DFT results

1. low-density non-crystalline InGaZnO4 (mass density 5.53 g/cm³), O atom (bonded to 1 In and 2 Zn; 1.56 Å from the defect) at interstitial H (charge -1; as a hydroxyl; nearest metals Ga at 2.4 Å, Ga at 2.5 Å, Zn at 2.5 Å, Zn at 2.7 Å and In at 2.9 Å): LAK on r2SCAN geometries (remark: such values missed their lab check; a learned potential made the glass; metals trap two of the electrons, and in HSE06 such forms are almost never as stable as charge +1; includes a lasting rearrangement of the glass) nuclear quadrupole coupling constant C_Q of ¹⁷O 3.02 MHz
2. amorphous multicomponent oxide with In, Ga and Zn cations in a mole ratio of 4:1:1, O atom (bonded to 3 In and 1 Ga; 3.94 Å from the defect) at interstitial H (charge -1; as a hydroxyl; nearest metals In at 2.3 Å, Zn at 2.4 Å, In at 2.5 Å, Zn at 2.5 Å and In at 2.7 Å): HSE06 on r2SCAN geometries (remark: such values missed their lab check; a learned potential made the glass; it may ionize in a larger cell; metals trap two of the electrons, and in HSE06 such forms are almost never as stable as charge +1; the sign means little, as η is near 1) nuclear quadrupole coupling constant C_Q of ¹⁷O -2.20 MHz
3. amorphous multicomponent oxide with In, Ga and Zn cations in a mole ratio of 1:3:6, O atom (bonded to 1 In, 1 Ga and 2 Zn at 1.90 to 2.47 Å), non-defective cell, melt-quench realization 4: LAK on r2SCAN geometries (remark: such values missed their lab check; a learned potential made the glass) nuclear quadrupole coupling constant C_Q of ¹⁷O 1.52 MHz